crystal & space group & functional & remark & result & observed \\
\hline
La4SOSe4 & Amm2 & Hartree-Fock & - & onset of strong absorption (10 per μm) 8.178 eV; reflectance at 589 nm 12.81 %; refractive index at 589 nm 2.115; extinction coefficient at 589 nm 0.000; refractive index at 193 nm 2.431; extinction coefficient at 193 nm 0.000 & - \\
RaAlSiH & P3m1 & PBEsol & - & onset of strong absorption (10 per μm) 1.270 eV; reflectance at 589 nm 50.19 %; refractive index at 589 nm 4.947; extinction coefficient at 589 nm 2.089; refractive index at 193 nm 1.138; extinction coefficient at 193 nm 1.943 & - \\
CdSbAsO$_5$ & P-1 & r²SCAN & - & onset of strong absorption (10 per μm) 3.988 eV; reflectance at 589 nm 12.70 %; refractive index at 589 nm 2.108; extinction coefficient at 589 nm 0.000; refractive index at 193 nm 2.061; extinction coefficient at 193 nm 1.008 & - \\
zinc-blende scandium nitride & F-43m & HSE06 & - & onset of strong absorption (10 per μm) 3.821 eV; reflectance at 589 nm 16.94 %; refractive index at 589 nm 2.399; extinction coefficient at 589 nm 0.000; refractive index at 193 nm 3.114; extinction coefficient at 193 nm 1.309 & ScN (Fm-3m): refractive index = 2.46 \\
Sc2TaNbO8 & P2 & BEEF-vdW & - & onset of strong absorption (10 per μm) 3.864 eV; reflectance at 589 nm 17.66 %; refractive index at 589 nm 2.449; extinction coefficient at 589 nm 0.000; refractive index at 193 nm 1.840; extinction coefficient at 193 nm 1.582 & - \\
Ag$_4$TiTe$_4$ & I-42m & PBEsol & - & onset of strong absorption (10 per μm) 1.433 eV; reflectance at 589 nm 43.51 %; refractive index at 589 nm 3.490; extinction coefficient at 589 nm 2.134; refractive index at 193 nm 1.640; extinction coefficient at 193 nm 2.094 & - \\
SnSiC$_4$N$_8$ & P-43m & PBEsol & - & onset of strong absorption (10 per μm) 4.601 eV; reflectance at 589 nm 6.781 %; refractive index at 589 nm 1.704; extinction coefficient at 589 nm 0.000; refractive index at 193 nm 0.934; extinction coefficient at 193 nm 1.008 & - \\
iron trialuminide & P4$_2$/mnm & r2SCAN-L & - & onset of strong absorption (10 per μm) 1.010 eV; reflectance at 589 nm 49.01 %; refractive index at 589 nm 4.844; extinction coefficient at 589 nm 1.961; refractive index at 193 nm 1.023; extinction coefficient at 193 nm 2.670 & - \\
CdAl$_4$AsP$_3$S & Pm & PBEsol & - & onset of strong absorption (10 per μm) 3.018 eV; reflectance at 589 nm 29.24 %; refractive index at 589 nm 3.354; extinction coefficient at 589 nm 0.019; refractive index at 193 nm 1.449; extinction coefficient at 193 nm 2.538 & - \\
CaPb3Mo2O10 & Pmm2 & r2SCAN+rVV10 & - & onset of strong absorption (10 per μm) 2.809 eV; reflectance at 589 nm 17.40 %; refractive index at 589 nm 2.431; extinction coefficient at 589 nm 0.000; refractive index at 193 nm 2.173; extinction coefficient at 193 nm 1.036 & - \\
Hf2Ti4SiGeO16 & Immm & PBEsol0 & - & onset of strong absorption (10 per μm) 5.182 eV; reflectance at 589 nm 13.68 %; refractive index at 589 nm 2.174; extinction coefficient at 589 nm 0.000; refractive index at 193 nm 2.269; extinction coefficient at 193 nm 1.464 & - \\
Si4PN3 & C2/m & r²SCAN & - & onset of strong absorption (10 per μm) 2.085 eV; reflectance at 589 nm 27.50 %; refractive index at 589 nm 3.119; extinction coefficient at 589 nm 0.492; refractive index at 193 nm 2.531; extinction coefficient at 193 nm 1.356 & - \\
TaNbO$_5$ & P4/nmm & HSE06 & - & onset of strong absorption (10 per μm) 5.344 eV; reflectance at 589 nm 11.86 %; refractive index at 589 nm 2.051; extinction coefficient at 589 nm 0.000; refractive index at 193 nm 2.294; extinction coefficient at 193 nm 1.043 & - \\
BaSr$_3$O$_8$ & Pmm2 & PBEsol & - & onset of strong absorption (10 per μm) 5.427 eV; reflectance at 589 nm 8.639 %; refractive index at 589 nm 1.833; extinction coefficient at 589 nm 0.000; refractive index at 193 nm 2.170; extinction coefficient at 193 nm 0.316 & - \\
Zn$_4$As$_5$P$_3$ & P1 & TASK & - & onset of strong absorption (10 per μm) 2.683 eV; reflectance at 589 nm 28.16 %; refractive index at 589 nm 3.261; extinction coefficient at 589 nm 0.000; refractive index at 193 nm 2.324; extinction coefficient at 193 nm 2.411 & - \\
Al2SeSTe & Cc & PBEsol & - & onset of strong absorption (10 per μm) 2.760 eV; reflectance at 589 nm 24.60 %; refractive index at 589 nm 2.968; extinction coefficient at 589 nm 0.000; refractive index at 193 nm 1.941; extinction coefficient at 193 nm 2.133 & - \\
ramsdellite titanium dioxide & - & HSE06 & - & onset of strong absorption (10 per μm) 4.584 eV; reflectance at 589 nm 14.85 %; refractive index at 589 nm 2.254; extinction coefficient at 589 nm 0.000; refractive index at 193 nm 2.410; extinction coefficient at 193 nm 1.406 & TiO2 (phase not stated): refractive index = 2.72 (powder, at 589 nm, pigment) \\
Se$_8$TeO$_3$ & C2 & HSE06 & doubtful & onset of strong absorption (10 per μm) 2.009 eV & - \\
dilead molybdate & I4mm & HSE06 & - & onset of strong absorption (10 per μm) 3.480 eV; reflectance at 589 nm 15.78 %; refractive index at 589 nm 2.318; extinction coefficient at 589 nm 0.000; refractive index at 193 nm 2.550; extinction coefficient at 193 nm 1.279 & Pb2MoO5 (C2/m): refractive index = 2.18 (single crystal, at 633 nm) \\
MgSn$_2$O$_3$ & C2/m & PBEsol & - & onset of strong absorption (10 per μm) 2.302 eV; reflectance at 589 nm 26.48 %; refractive index at 589 nm 3.100; extinction coefficient at 589 nm 0.237; refractive index at 193 nm 1.466; extinction coefficient at 193 nm 1.392 & - \\
RbAlSe$_2$ & C2/c & r²SCAN & - & onset of strong absorption (10 per μm) 4.324 eV; reflectance at 589 nm 12.88 %; refractive index at 589 nm 2.119; extinction coefficient at 589 nm 0.000; refractive index at 193 nm 2.409; extinction coefficient at 193 nm 1.710 & - \\
BaTiAsPO$_8$ & P3 & HSE12s & - & onset of strong absorption (10 per μm) 5.130 eV; reflectance at 589 nm 8.623 %; refractive index at 589 nm 1.831; extinction coefficient at 589 nm 0.000; refractive index at 193 nm 1.540; extinction coefficient at 193 nm 0.458 & - \\
LiHfRhPb & F-43m & LAK & - & onset of strong absorption (10 per μm) 1.621 eV; reflectance at 589 nm 49.42 %; refractive index at 589 nm 5.446; extinction coefficient at 589 nm 1.232; refractive index at 193 nm 0.908; extinction coefficient at 193 nm 2.394 & - \\
galena (lead sulfide) & - & PBEsol & - & onset of strong absorption (10 per μm) 0.694 eV; reflectance at 589 nm 51.33 %; refractive index at 589 nm 5.379; extinction coefficient at 589 nm 1.874; refractive index at 193 nm 1.127; extinction coefficient at 193 nm 1.668 & refractive index = 4.1 \\
RuOs$_2$P$_{12}$ & P-1 & MGGAC & - & onset of strong absorption (10 per μm) 2.517 eV; reflectance at 589 nm 37.38 %; refractive index at 589 nm 4.146; extinction coefficient at 589 nm 0.074; refractive index at 193 nm 2.577; extinction coefficient at 193 nm 2.906 & - \\
iron(III) tantalate & C2/m & PBEsol & - & onset of strong absorption (10 per μm) 2.214 eV; reflectance at 589 nm 26.74 %; refractive index at 589 nm 3.108; extinction coefficient at 589 nm 0.304; refractive index at 193 nm 1.847; extinction coefficient at 193 nm 1.400 & - \\
Cs$_3$KTe$_2$Cl$_8$I$_4$ & P-4m2 & HSE06 & - & onset of strong absorption (10 per μm) 2.617 eV; reflectance at 589 nm 17.54 %; refractive index at 589 nm 2.441; extinction coefficient at 589 nm 0.000; refractive index at 193 nm 1.094; extinction coefficient at 193 nm 0.998 & - \\
Bi3Sb5O4S8 & Imm2 & r2SCAN+D4 & - & onset of strong absorption (10 per μm) 1.001 eV; reflectance at 589 nm 47.38 %; refractive index at 589 nm 3.494; extinction coefficient at 589 nm 2.522; refractive index at 193 nm 1.279; extinction coefficient at 193 nm 2.237 & - \\
CuGaBr$_4$ & C2 & GW (G₀W₀@HSE06) & - & onset of strong absorption (10 per μm) 4.680 eV; reflectance at 589 nm 10.44 %; refractive index at 589 nm 1.955; extinction coefficient at 589 nm 0.000; refractive index at 193 nm 2.594; extinction coefficient at 193 nm 0.107 & - \\
Mg$_2$SbAs$_3$ & Cmc2$_1$ & r²SCAN & - & onset of strong absorption (10 per μm) 1.469 eV; reflectance at 589 nm 33.23 %; refractive index at 589 nm 3.267; extinction coefficient at 589 nm 1.169; refractive index at 193 nm 1.595; extinction coefficient at 193 nm 2.094 & - \\
Cs2LiAgBr3Cl & P4mm & N12 & - & onset of strong absorption (10 per μm) 4.071 eV; reflectance at 589 nm 9.187 %; refractive index at 589 nm 1.870; extinction coefficient at 589 nm 0.000; refractive index at 193 nm 2.342; extinction coefficient at 193 nm 0.826 & - \\
InGa3Al2As2Sb4 & P1 & r²SCAN & - & onset of strong absorption (10 per μm) 1.815 eV; reflectance at 589 nm 41.22 %; refractive index at 589 nm 4.365; extinction coefficient at 589 nm 0.958; refractive index at 193 nm 0.942; extinction coefficient at 193 nm 2.454 & - \\